Q: What does r²SCAN+rVV10 give for a surface O atom (bonded to H and Si, and to Al of the adsorbate; level with the adsorbate-free surface's top heavy atom) beside intact adsorbed AlHMe2 on low-cristobalite SiO2 (101) facet terminated by single silanols at 4.9/nm² (adsorbate coverage of 0.61 per nm²)?
A: The length of the O–H bond is 0.97 Å, the length of the O–Si bond is 1.68 Å and the surface–adsorbate O–Al bond length is 1.97 Å.

Task: estimate the r²SCAN+rVV10 result for a surface O atom (bonded to H and 2 Al, and to Al of the adsorbate; donating 2 H bonds to O; 0.1 Å above the adsorbate-free surface's top heavy atom) beside the adsorbed product of the step O-AlMe2* + O3 → O-AlMe(CH2-OOOH)* (earlier: AlMe3 monomer binds at O-H and loses Me as CH4) on hydroxylated α-Al2O3(0001), with 15.3 bridging OH per nm² (coverage 0.73 per nm²) (remark: the product may have lower forms).
Answer: length of the O–H bond 0.98 Å, smallest bonded O–Al distance 1.88 Å, longest O-Al bond distance 2.12 Å, surface–adsorbate O–Al bond length 2.06 Å and minimum hydrogen–acceptor distance in hydrogen bonds donated to oxygen 1.96 Å